Computed values

[r2SCAN on HSE06 geometries] silicon-I, tin–chromium complex (Sn_Si–Crᵢ), charge +1, spin 5/2, about C2v symmetry, nucleus: Si with 4 Si at 2.34 to 2.36 Å, 4.54 Å from the atom with the most spin, mean of 4 alike (remark: the isotropic part lacks core polarization): ²⁹Si a_iso = -3.17 MHz, ²⁹Si anisotropic hyperfine parameter b (with A∥ = a + 2b) = -0.20 MHz
[r2SCAN+rVV10] amorphous SiO2 with 4.1 OH per nm², surface O atom (bonded to H and Si, and to Zr of the adsorbate; 0.6 Å below the adsorbate-free surface's top heavy atom) beside the adsorbed product of the step O-H* + (O)2Zr(NMe2)2* → (O)3Zr(NMe2)* + HNMe2 (earlier: Zr(NMe2)4 binds at O-H and loses NMe2 as HNMe2, then the grafted group loses NMe2 as HNMe2 to another O-H), coverage 0.69 per nm² (remark: one small patch, and a learned potential made the glass; the surface is metastable, as it has a lower form; the product may have lower forms): oxygen–hydrogen bond length = 0.97 angstrom, oxygen–silicon bond length = 1.65 angstrom, O–Zr bond length to the adsorbate = 2.36 angstrom
[r2SCAN+rVV10] pristine Cu(110) slab, band of the antisymmetric Cu-N stretch of N bonded to two C and two Cu (mixed with the skeletal bend at N bonded to two C and two Cu; one mode per cell) at the reacting site after the step SiMe3(NMe2) → SiMe3* + NMe2*, 1.1 nm² cell (remark: the product may have lower forms): average length of the bonds undergoing the stretching vibration = 1.973 angstrom, bond-projected interatomic force constant in Cartesian coordinates = 5.8 eV/Å², assigned motion's contribution to the vibrational band = 59 %
[r2SCAN with HSE06 band edges] zinc-blende ZnS (space group F-43m), substitutional tin impurity at the sulfur site (remark: such peaks were too low in GaN): PL band maximum ħω_max for radiative capture of a CBM electron in charge state +1 = 1.29 eV
[rev-vdW-DF2] pristine (111) facet of Ni, ordered monolayer of the thiol C12H26S (R-SH → RS* + ½ H2, R = dodecyl), 5.5 molecules per nm², 2 per cell (remark: not checked against measurements; not fully relaxed): monolayer formation energy per molecule from the uncoated substrate and the vapor (negative values favorable) = -2.62 eV, areal reaction energy ΔE/A (uncoated surface and gas as reference, ΔE < 0 favorable) = -14.4 eV/nm²
[DD-PBE0 on HSE06 geometries] monoclinic ZrO2 (space group P21/c), Sc on Zr's site next to interstitial H, charge -1, spin 1/2, about C1 symmetry, nucleus: Zr with 7 O at 2.09 to 2.26 Å, 3.35 Å from the atom with the most spin (remark: not checked against measurements; this charge is never the stable one): quadrupole interaction constant eQV_zz/h for zirconium-91 = -18.8 MHz
[optB88-vdW//rev-vdW-DF2] the reaction SiH3Cl* → SiH2Cl* + H* on Ni-terminated δ-Ni2Si(100) (axes b < a < c) precovered with 5.7 CO per nm², 1.05 nm² cell (remark: not checked against measurements; the layer rearranges into a higher form than its reference, and a lower one may exist; it may split as it lands): surface reaction energy ΔE, each adsorbate in its own cell = 0.01 eV
[RPBE on r2SCAN geometries] tantalum nitride (TaN) (space group P-62m), interstitial silicon diffusion (remark: not checked against measurements; may not be converged with the cell's size; a lower path may be missing): transition-state solution energy of Si, highest saddle, vs. elemental bulk Si = 9.43 eV
[r2SCAN+rVV10] Sb_4 on clean TaC(100), lowest heaped or upright form: d_min(Sb-Sb) in the cluster = 2.82 angstrom, shortest distance to a surface C atom = 2.22 angstrom, Q_Bader of the cluster = -0.44 e, net Hirshfeld spin moment of the cluster = 0.0 μ_B, adhesion energy from a single-point free-cluster reference at the supported geometry (positive if bound) = 5.34 eV
[r2SCAN on r2SCAN+rVV10 geometries] hydroxylated m-HfO₂(-111) slab with 2.3 singly coordinated and 2.3 bridge-bonded OH groups per nm² of surface, surface O atom (bonded to Hf, and to Si of the adsorbate; accepting an H bond from O; level with the adsorbate-free surface's top heavy atom) beside the adsorbed product of the step O-H* + SiH2(NEt2)2 → O-SiH2(NEt2)* + HNEt2, coverage 0.76 per nm² (remark: the product may have lower forms): Q_Bader of O (ground state) = -1.50 e, Bader charge on O in the core-hole state, including the charge of the hole = -0.86 e
[PBEsol on HSE06 geometries] zinc-blende GaAs (space group F-43m), Be on Ga's site next to a vacancy of As, charge +1, spin 1/2, about Cs symmetry, nucleus: Be with 3 As at 2.20 to 2.21 Å, part of the defect, 4.4 Å from the atom with the most spin (remark: this charge is never the stable one): isotropic part of the beryllium-9 hyperfine coupling tensor = -1.24 MHz, ⁹Be anisotropic hyperfine parameter b (A∥ = a + 2b) = -0.28 MHz, CQ(⁹Be) = 1.59 MHz, Voronoi spin population of the atom = 0.042 electrons
[optB88-vdW//rev-vdW-DF2] SiH₂Cl₂ on CoSi(100) (Co/Si termination) precovered by N,N′-dimethylacetamidinate at 3.2 per nm², 1.56 nm² cell, Me-amd: N,N'-dimethylacetamidinate (remark: the same calculation in rev-vdW-DF2 missed its lab check on clean surfaces; it may split as it lands; an adsorbed state may be short-lived; the layer has a lower arrangement that the search missed; the clean surface's cell may differ in width; it binds differently on the clean surface): shift in adsorption energy vs. the clean surface (positive if weaker) = 1.01 eV
[RPBE on r2SCAN geometries] vanadium aluminum carbide (V₂AlC) (space group P6₃/mmc), molybdenum interstitial (remark: not checked against measurements; it pushes an atom of Al off its site): solution energy of Mo relative to bulk Mo = 4.25 eV
[r2SCAN meta-GGA] barium zirconate (BaZrO₃) (space group Pm-3m), cubic perovskite structure, in tension along [111], other stresses relaxed (remark: past the first instability in r2SCAN): stored elastic energy at 52.5% elongation = 1624.2 meV per atom, stored elastic energy at 55% elongation = 1735.4 meV per atom, stored elastic energy at 57.5% elongation = 1845.0 meV per atom
[RPBE//rev-vdW-DF2] the reaction Ru(CH2CHCHCH2)(PhEt)* + O* → Ru(CH2CHCHCH)(PhEt)* + OH* on Ru(0001) precovered with 7.5 O per nm², 1.59 nm² cell, PhEt: ethylbenzene (remark: the barrier may be far too high, as the path may not begin at the reactant's lowest pose; the clean surface's cell may differ in width): coverage-induced shift of the transition-state energy from its clean-surface value, both relative to the gas phase = 1.99 eV
[DFT (PBEsol)] amorphous InGaZnO₄ with a surface OH density of 6.9 nm⁻², band of the bend of OH bonded to two Zn (mixed with the bend of OH bonded to Ga and In; the lower in wavenumber of 2 such; one mode per cell) at the reacting site after the step O-SiH3* + H2O → O-SiH2(OH)* + H2 (earlier: SiH3(NiPr2) binds at O-H and loses NiPr2 as HNiPr2), 1.2 nm² cell (remark: not checked against measurements; one small patch, and a learned potential made the glass; the product may have lower forms; rough, from few k-points): IR intensity per cell summed over both in-plane directions = 14 km/mol
[HSE06 hybrid DFT] wurtzite AlN (space group P63mc), Mg on Al's site next to a vacancy of N, charge +1, spin 1/2, about Cs symmetry, nucleus: Mg with 3 N at 1.99 to 2.01 Å, part of the defect, 3.33 Å from the atom with the most spin (remark: the isotropic part lacks core polarization): smallest-magnitude principal value of the ²⁵Mg hyperfine tensor = -5.77 MHz, intermediate-magnitude principal value of the ²⁵Mg hyperfine tensor = -5.83 MHz, largest-magnitude principal value of the ²⁵Mg hyperfine tensor = -11.4 MHz
[harmonic transition-state theory on optB88-vdW//rev-vdW-DF2] *(CH₃)₃CNH₂ → *CH₃C(CH₂)(CH₃)NH₂ + *H on Rh(111) predosed with chlorine to 6.0 atoms nm⁻², 1.01 nm² cell (remark: the same calculation in rev-vdW-DF2 missed its lab check on clean surfaces' barriers; the barrier may be too high, as the path starts above the reactants' lowest state; any barrier to entering the layer is left out; may be too fast, as any rise to the separated fragments isn't counted): base-10 logarithm of the reaction probability per incident gas molecule at 300 °C, if not blocked by the layer = -0.5
[ωB97M-V//ωB97X-D3(BJ)] gaseous Mo(vtms)(CO)4, name: tetracarbonyl(vinyltrimethylsilane)molybdenum (remark: not checked against measurements): VDE (anion) = 2.05 eV
[DFT (PBEsol)] beta-Ga2O3 (space group C2/m), Cd on Ga's site, octahedral Ga site, charge -1: cadmium–oxygen separation for the 5th to 6th closest neighbouring oxygen atoms = 2.31 angstrom, bond-stretching force constant k between Cd and its 5th through 6th closest O atoms = 3.1 eV/Å²
[r2SCAN meta-GGA] P-4m2 InAlP₂ with 3.4×10²⁰ Zn atoms/cm³ occupying 3.12% of the In positions, ordered alloy, periodic array of neutral dopants, at the undoped r2SCAN lattice (remark: the same calculation in HSE06 missed its lab check): SOC-induced change in optical effective mass (undoped host, rigid bands, same hole concentration) = 3 %
[binary-encounter-Bethe (BEB) theory on G0W0 levels//ωB97X-D3(BJ)] gaseous SeMe(SH), name: methyl(sulfanyl)selenium (remark: not checked against measurements): incident electron energy at maximum ionization cross section = 61 eV
[PBEsol on r2SCAN geometries] amorphous W₄N with one added Be atom, relaxed from the largest voids, mean over sites (remark: the same calculation in r2SCAN missed its lab check; a learned potential made the glass; the glass settled further at some sites; single hops understate the barrier to diffusion): lowest single-hop migration barrier = 1.15 eV, E_sol at the saddle point of the easiest hop, referenced to bulk Be = 0.75 eV
[r2SCAN on r2SCAN+rVV10 geometries] pristine p(2×2)-reconstructed Ge(100) with buckled dimers, N atom (in C6H18HfN3; bonded to 2 C, and to Ge of the surface) of the adsorbed product of the step Hf(NMe2)3* → Hf(NMe2)2* + NMe2* (earlier: Hf(NMe2)4 dissociates at its bond to NMe2), coverage 0.78 per nm² (remark: the product may have lower forms): Q_Bader of N (ground state) = -1.28 e, Bader charge on N in the core-hole state, including the charge of the hole = -1.21 e, ΔN_Bader of the adsorbate (core-hole state minus ground state, overestimates charge transfer) = 0.38